DFT results

| Crystal | Symmetry | System | Theory | Remark | Result | measured |
|---|---|---|---|---|---|---|
| MnFe$_{4}$ | Fmmm | - | DFT-r2SCAN | - | lowest E$_{f}$ (antisite pair) -0.12 eV | - |
| (0001)-oriented InGeTe surface | R$\bar{3}$m | - | the study of adsorption in HSE06 (starting from r2SCAN+rVV10's structures) | - | hybrid-DFT (HSE06) adsorption energy for *O 2.65 eV; hybrid-DFT (HSE06) adsorption energy for *S 1.83 eV; oxygen adsorption energy minus sulfur adsorption energy with the HSE06 hybrid functional 0.83 eV | - |
| (0001)-oriented WMo$_{3}$Se$_{8}$ surface | P$\bar{6}$m2 | - | r2SCAN+rVV10 | - | electron affinity at the semilocal level 4.19 eV; E$_{vac}$ − E$_{VBM}$ (semilocal DFT) 5.14 eV | - |
| CuSe | Cmcm | - | r2SCAN+rVV10 | - | ΔE$_{f}$ -0.2 eV atom⁻¹ | formation enthalpy -36.8 kJ/mol (β, 298 K) |
| Lu$_{3}$Ga$_{5}$O$_{12}$ garnet | - | Ti-for-Ga substitution (Ti$_{Ga}$) | the study of a defect in HSE06 (with r2SCAN's lattice and size correction) | - | HSE06 donor charge transition level below the conduction band minimum 1.28 eV; deepest defect energy level above the VBM or below the CBM, whichever is closer (DFT-HSE06) 1.28 eV | - |
| MgV4O9 | P4/n | - | r2SCAN+U | - | total magnetic moment per atom 0.0 μB per atom | - |
| Gd$_{2}$OsAg | Fm$\bar{3}$m | - | DFT-r2SCAN | - | G-modulus 34 GPa; E 91 GPa | - |
| Nb4O5 | P42/nmc | interstitial O | DFT-r2SCAN | - | volume change on inserting one O atom 9.1 Å^3; change in total magnetic moment of the cell on adding one O atom 0.70 Bohr magnetons | - |
| La2ScGaO6 | P21/c | (010) surface | DFT-r2SCAN | - | surface formation energy 1.3 J m-2 | - |
| (001)-oriented Cu$_{2}$Ag surface | I4/mmm | - | DFT-r2SCAN | - | r2SCAN-calculated energy of nondissociative adsorption of H$_{2}$O -0.25 eV | - |
| Sc$_{4}$Ti$_{3}$O$_{12}$ | P$\bar{1}$ | - | DFT-r2SCAN | - | total magnetic moment per atom 0.0 μB per atom | - |
| Zr$_{7}$GeMo$_{16}$O$_{64}$ | C2/m | - | rev-vdW-DF2 | - | total magnetic moment per atom 0.0 μB per atom | - |
| (010)-oriented Cu$_{2}$SiTe$_{3}$ surface | Cc | - | HSE06, as a correction to r2SCAN+rVV10 | a learned potential puts a cut that couldn't be used 0.06 J/m² lower | HSE06 depth of the valence band maximum below the vacuum level 4.92 eV; electron affinity χ calculated with HSE06 4.04 eV | - |
| Mg3Pt | P63cm | (11-20) surface | DFT-r2SCAN | - | E$_{vac}$ − E$_{F}$ 3.4 eV | - |
| LaPt$_{2}$Al | Pnma | - | DFT-r2SCAN | - | bulk elastic modulus 114 GPa | - |
| Y2HfN3 | Immm | (103) surface | DFT-r2SCAN | - | E$_{vac}$ − E$_{F}$ 1.6 eV | - |
| (10$\bar{1}$2)-oriented Sc$_{5}$CuIn$_{3}$ surface | P6$_{3}$/mcm | - | r2SCAN+rVV10 | - | E$_{vac}$ − E$_{F}$ 3.8 eV | - |
| rhombohedral Pr$_2$PbI$_2$ | R$\bar{3}$m, no. 166 | - | r2SCAN+rVV10 | - | G-modulus 13 GPa; E 33 GPa | - |
| (310)-oriented HfTi$_{4}$N$_{4}$ surface | I4/m | - | DFT-r2SCAN | - | surface formation energy 1.6 J m-2 | - |
| (10$\bar{1}$1)-oriented V$_{5}$CAs$_{3}$ surface | P6$_{3}$/mcm | - | DFT-r2SCAN | - | surface formation energy 1.3 J m-2 | - |
| Ag2ZnSiS4 | Pc | (10-2) surface | DFT-r2SCAN | - | surface formation energy 0.4 J m-2 | - |
| Mn2CoSn3 | Cmmm | - | DFT-r2SCAN | - | lowest E$_{f}$ (antisite pair) 0.31 eV | - |
| Li$_{2}$ZrN$_{2}$ | P$\bar{3}$m1 | - | DFT (LDA) | - | G-modulus 128 GPa; E 300 GPa | - |
| CdZnS2 | P-4m2 | - | QSGW with the vertex | - | QP energy gap at the vertex-corrected QSGW level 3.00 eV; vertex-corrected QSGW direct band gap 3.00 eV | - |